Calculated properties

With DSH, we obtain for a neutral vacancy on the magnesium sublattice (site 3 of 3) in Mg₅VO₆ (space group C2/m) (calculated in a cell of 36 atoms) a calculated gap between filled and empty levels of 2.748 eV, a net spin moment of the cell of 7 μB and a largest spin moment on one atom of 2.375 μB. With CAM-B3LYP, we obtain for a neutral vacancy on the strontium sublattice (6-fold site) in Sr₃VSi₂O₈ (space group P-3m1) (calculated in a cell of 42 atoms) a calculated gap between filled and empty levels of 5.249 eV, a net spin moment of the cell of 7 μB and a largest spin moment on one atom of 2.425 μB. Calculations on a tantalum dopant on a molybdenum site in Mo₃Te₄ (space group R-3) (1/12 substitution) with HSE06 yield a calculated gap between filled and empty levels of 0.000 eV. Calculations on Pd substituting for Sn in rock-salt SnTe (space group Fm-3m) (1 in 16) with HSE06 yield a calculated gap between filled and empty levels of 0.000 eV. Calculations on Sn substituting for Sb (site 6 of 6) in Sb6Se2Te7 (space group P1) (1 in 12) with vdW-DF-cx yield a calculated gap between filled and empty levels of 0.000 eV. Calculations on a neutral interstitial fluorine atom in NbW₂ReSe₈ (space group Imm2) (calculated in a cell of 24 atoms) with HSE06+D3(BJ) yield a calculated gap between filled and empty levels of 0.000 eV. Calculations on Ge substituting for Ga (site 2 of 4) in In4Ga4SeTe7 (space group Pm) (1 in 8) with LDA (remark: doubtful: the moment doesn't fit the electron count, so bands are partly filled on this k-mesh) yield a calculated gap between filled and empty levels of 0.000 eV. Calculations on a germanium dopant on a lead site in pyrite-type PbO₂ (1/16 substitution) with r2SCAN-L yield a calculated gap between filled and empty levels of 0.000 eV. With LDA, we obtain for GaAl2AsSb2 (space group P3m1) a calculated gap between filled and empty levels of 0.000 eV. With LDA, we obtain for CuSnBi (space group F-43m) a calculated gap between filled and empty levels of 0.000 eV. With DD-RSH-CAM, we obtain for an erbium dopant on a titanium site in orthorhombic perovskite BaTiO₃ (1/8 substitution) a calculated gap between filled and empty levels of 4.865 eV, a net spin moment of the cell of 4 μB and a largest spin moment on one atom of 3.946 μB. Calculations on a neutral Sc vacancy (site 3 of 3) in Sc2GeO5 (space group C2/c) (48-atom cell) with HISS yield a calculated gap between filled and empty levels of 3.353 eV, a net spin moment of the cell of 3 μB and a largest spin moment on one atom of 0.865 μB. Calculations on substitutional tungsten in Ge (1/54 substitution) with GFN1-xTB (tight binding) yield a calculated gap between filled and empty levels of 0.000 eV. Calculations on a germanium dopant on a boron site in chalcopyrite CuBSe₂ (space group I-42d) (1/8 substitution) with HSE06 yield a calculated gap between filled and empty levels of 0.000 eV. Calculations on V₂WMoTe₈ (space group P3m1) with HSE12s yield a calculated gap between filled and empty levels of 0.000 eV and a largest spin moment on one atom of 1.413 μB. Calculations on Bi substituting for Sn (site 1 of 3) in HfSn3S3Se5 (space group P3m1) (1 in 9) with HSE06+D3(BJ) yield a calculated gap between filled and empty levels of 0.000 eV.